Computed values

1. low-density a-InGaZnO4 (ρ = 5.53 g/cm³), O atom (neighbours Ga at 1.96 Å (which has 4 O), In at 2.21 Å (5 O), In at 2.21 Å (5 O), In at 2.23 Å (6 O)), defect-free, quenched sample 8, 1 eV broadening, energy scale calibrated to ZnO's measured peak: LAK with a full core hole on r2SCAN geometries (remark: not checked against measurements; a learned potential made the glass) oxygen K-edge photoabsorption cross section at peak 1 of 4 1.16 Mb, σ_peak (O K-edge, 2nd of 4 peaks) 0.75 Mb, oxygen K-edge X-ray absorption cross section at peak 3 of 4 0.69 Mb, σ_peak (O K-edge, peak 4 of 4) 0.39 Mb
2. amorphous oxide of Ga and Zn in the atomic ratio 5:1, O atom (neighbours Ga at 1.83 Å (which has 4 O), Ga at 1.84 Å (4 O)), defect-free, quenched sample 3, 1 eV broadening, energy scale calibrated to ZnO's measured peak: LAK with a full core hole on r2SCAN geometries (remark: not checked against measurements; a learned potential made the glass) oxygen K-edge photoabsorption cross section at peak 1 of 3 1.36 Mb, σ_peak (O K-edge, 2nd of 3 peaks) 0.94 Mb, oxygen K-edge X-ray absorption cross section at peak 3 of 3 0.41 Mb